| formula | space group | theory | computed band gap [eV] |
|---|---|---|---|
| In₇As₂Sb₅ | R3m | optB88-vdW | 0.00 |